Q: What does PBEsol on r2SCAN geometries give for Pt on W's site in amorphous WSi2 (mean over sites) (remark: not checked against measurements; a learned potential made the glass; sites were chosen for an easy hop of the host's atom)?
A: The binding energy to a neighboring W vacancy (positive = attractive) is 0.42 eV, the jump barrier into an adjacent tungsten vacancy is 1.46 eV and the vacancy-hop activation energy relative to W self-diffusion (migration barrier difference minus binding energy) is -1.31 eV.

Q: What does RPBE on r2SCAN geometries give for substitutional silver on an tungsten site in a-Ru46W28N26 (mean over sites) (remark: not checked against measurements; a learned potential made the glass; only 2 sites gave a value; sites were chosen for an easy hop of the host's atom)?
A: The binding energy to a neighboring W vacancy (positive = attractive) is -0.22 eV.

Q: What does r²SCAN give for substitutional silver on an tungsten site in a-W2N (mean over sites) (remark: not checked against measurements; a learned potential made the glass; only 2 sites gave a value; sites were chosen for an easy hop of the host's atom)?
A: The binding energy to a neighboring W vacancy (positive = attractive) is 0.26 eV.

Q: What does PBEsol on r2SCAN geometries give for Na on W's site in amorphous Ni55W45 (mean over sites) (remark: not checked against measurements; a learned potential made the glass; only 1 site gave a value; sites were chosen for an easy hop of the host's atom)?
A: The binding energy to a neighboring W vacancy (positive = attractive) is 0.55 eV.

Task: estimate the RPBE on r2SCAN geometries result for Pd on W's site in amorphous W2C (mean over sites) (remark: not checked against measurements; a learned potential made the glass; only 1 site gave a value; sites were chosen for an easy hop of the host's atom).
Answer: binding energy to a neighboring W vacancy (positive = attractive) -0.69 eV, jump barrier into an adjacent tungsten vacancy 0.76 eV and vacancy-hop activation energy relative to W self-diffusion (migration barrier difference minus binding energy) 0.48 eV

Q: What does PBEsol on r2SCAN geometries give for Nb on W's site in amorphous W50Si20N30 (mean over sites) (remark: not checked against measurements; a learned potential made the glass; some hops don't start from their lowest state; sites were chosen for an easy hop of the host's atom)?
A: The binding energy to a neighboring W vacancy (positive = attractive) is 0.20 eV, the jump barrier into an adjacent tungsten vacancy is 1.01 eV and the vacancy-hop activation energy relative to W self-diffusion (migration barrier difference minus binding energy) is -0.52 eV.